Calculated properties

We ran ωB97M-V without VV10//ωB97X-D3(BJ) on gaseous SiH(NEt2)2 (name: bis(diethylamido)hydridosilicon) and found that its molecular dipole moment is 1.34 D.
When the gas-phase dissociative electron attachment e⁻ + Ru(allyl)Cl(CO) → Ru(allyl)(CO)⁻ + Cl is calculated with B2GP-PLYP-D3(BJ)//ωB97X-D3(BJ) (remark: not checked against measurements; a ground state's spin is unsure), the thermodynamic threshold energy at 0 K is 2.70 eV.
We ran rev-vdW-DF2 on the Sc-terminated ScSi(010) slab with Al substituted at one Sc site 2.6 Å below the surface (axes c < a < b) (remark: this method missed its lab check on pure metals) and found that its Al_Sc defect formation energy with chemical potentials from solid Al and solid Sc is 2.45 eV.
We ran DLPNO-CCSD(T)/CBS//B3LYP-D4 plus ωB97M-V/SMD solvation on silicon–bromine bond scission in SiH3-Br on reaction with HF2⁻ under aqueous conditions (3 further explicit waters, etchant at 1 mol/L, associative path) (remark: this method missed its lab check; no saddle was found, so a constrained structure stands in for it; in ωB97M-V/SMD it lies below a neighboring minimum, so is no barrier from that side) and found that its free energy of the Si–F bond-forming transition state TS1 relative to the isolated reactants at 25 °C is 23.8 kJ mol⁻¹.
We ran PBE0-D3(BJ) on the gas-phase reaction BH2(NHMe) → BH3 + HN=CH2 (remark: not checked against measurements; the saddle lies below the separated products) and found that its Δ‡H at 298 K (one step) is 234.5 kJ mol⁻¹ and its one-step entropy change on activation at 298 K and 1 bar is 1 J/(mol K).
We ran transition-state theory on rev-vdW-DF2//r2SCAN+rVV10 (no better than guessing on published processes) on the initial uptake of MoCl5 after the inhibitor 1,3-dimethylimidazol-2-ylidene (100 Pa; a layer with a one-molecule gap in each cell wherever it stays) on uncovered W(110) vs. NH2/NH-terminated amorphous Si3N4 (4.3 and 4.3 per nm² respectively) (precursor at 10 Pa) (remark: this method missed its lab check on sticking probabilities; first steps on ideal surfaces, not a film's selectivity; one patch of a glass that a learned potential made; the limits are for a further step that takes 1 s or no time; the slab has a lower form; this approach missed its lab check on selectivity; uptake on Si3N4 may be too high; uptake on W(110) may be too high) and found that its log10 uptake-rate ratio, W(110) over Si3N4, at 550 °C (lower bound) is 0.4 and its maximum log10 ratio of uptake rates, W(110) over Si3N4, at 550 °C (upper bound) is 1.4.
When gaseous Rh(hfac)(CO) (name: carbonyl(hexafluoroacetylacetonato)rhodium) is calculated with ωB97M-V without VV10//ωB97X-D3(BJ) (remark: not checked against measurements), the mean static electronic polarizability ⟨α⟩ is 18.4 Å³.
When the reaction O-Hf(NMe2)3* → O-HfH(NMe2)2* + MeN=CH2 (β-hydride elimination; following O-H* + Hf(NMe2)4 → O-Hf(NMe2)3* + HNMe2; the grafted Hf is bonded to two O of the surface) on hydroxylated m-HfO2(-111) (2.3 terminal OH nm⁻², 2.3 bridging OH nm⁻²) (1.31 nm² cell) is calculated with RPBE//r2SCAN+rVV10 (remark: not checked against measurements; the saddle may be that of another motion), the barrier height is 2.12 eV, the E_b,rev referenced to the adsorbed products is 0.24 eV and the effective energy barrier including the desorption step (largest climb from any state to any later state) is 2.12 eV.
When a Ga atom (bonded to 4 O at 1.81 to 1.90 Å) (the higher in coupling of 2 such) in amorphous InGaZnO_x (In/Ga/Zn molar ratio 2/2/1) (defect-free, quenched sample 3) is calculated with r2SCAN meta-GGA (remark: such values missed their lab check; a learned potential made the glass), the ⁷¹Ga C_Q is 18.4 MHz and the η (EFG) is 0.44.
When lone chromium atom on a free-standing one-layer 1H-WS2 membrane with a small pore of two neighbouring missing S columns (at the transition state for passing through) is calculated with r2SCAN+rVV10 (remark: a lower path may be missing), the perpendicular distance from the mid-plane of the sheet is 0.57 Å, the Q_B(Cr) is 0.41 e, the atomic moment of chromium by Hirshfeld analysis is 0.17 μ_B, the net spin moment is 0 μ_B, the shortest Cr-W distance is 2.19 Å and the shortest Cr-S distance is 2.45 Å.
We ran DFT (PBEsol) on the (221) symmetric tilt boundary about the [1-10] axis in rutile-phase TiO2 (remark: from thin grains and few k-points, so it can be tenths of an eV off; the two grains' band edges are offset, which narrows the gap; may depend on the cell's size) and found that its topmost occupied level with respect to the bulk VBM is -0.18 eV and its lowest unoccupied level measured from the bulk CBM is 0.11 eV.
When a free-standing (10-10) film of 2 cation layers cut from hexagonal (P-3m1) La2O3 (indexed on a 3.9 × 3.9 × 6.1 Å cell, bare) is calculated with r2SCAN+rVV10 (remark: not checked against measurements; it may have no barrier to the lower form; only metastable), the surface energy γ (mean of both faces) is 1.6 J/m2, the energy relative to the bulk hexagonal (P-3m1) phase is 1166.3 meV per cation, the E_rel with respect to the lowest minimum located for this film is 363 meV per cation and the unsigned vacuum potential jump ΔV_vac between opposite faces is 0.00 eV.
We ran PBEsol (partly with r2SCAN force constants) + T-matrix and Boltzmann transport on the H_C defect in 3C-silicon carbide (neutral, 1 unpaired electron, H relaxed off the site, 1e20 defects/cm³, 300 K, relaxation-time approximation) (remark: the same calculation in r2SCAN missed its lab check; leaves out scattering by the defect's spin or reorientation; may not be converged in the phonon mesh; from a small supercell, whose images affect the defect strongly) and found that its frequency at which the cumulative κ_L reaches 50% of its total is 1.9 THz and its phonon mean free path ℓ at which the normalised accumulated κ is 50% is 2100 nm.
When the etch step (*N)2(*NH)GeF + HCl(g) → (*N)2GeClF···*NH2 (HCl adding across the Ge-N back bond (to *NH); Ge in place of the reacting Si atom) on β-Si3N4(0001) with a mixed termination of 6.0 NH2 nm⁻² and 6.0 NH nm⁻² (1.50 nm² cell) is calculated with transition-state theory on HSE06-D3(BJ)//r2SCAN+rVV10 with a CCSD(T) cluster correction (remark: r2SCAN+rVV10 missed its lab check on barriers; a higher saddle may lie on the way), the log₁₀ of the barrier-crossing rate (s⁻¹ per free site) from the gas phase at 250 °C and 1 Torr is -1.9 and the log₁₀ of the barrier-crossing rate (s⁻¹ per free site) from the gas phase at 600 °C and 1 Torr is -0.1.
We ran r2SCAN-D4//ωB97X-D3(BJ) on the gas-phase dissociation CuH(dmap) → Cu(dmap) + H (dmap: 1-dimethylamino-2-propoxo) (remark: not checked against measurements; the double hybrid and the other functionals disagree) and found that its ΔE_diss(0 K) is 2.68 eV.
When cubic PdAl2 in Fm-3m, No. 225 is calculated with HSE06 hybrid DFT (remark: not checked against measurements), the ρλ at constant λ is 7.80 ×10⁻¹⁶ Ω m².